Calculated properties

Compound; Space group; Case; Functional; Calculated maximum gap around the Fermi energy [eV]; Calculated E_LUMO − E_HOMO [eV]
BaSrGa4O8; P-31m; neutral Cu interstitial, 42-atom cell; PBEsol; 1.769; 0.000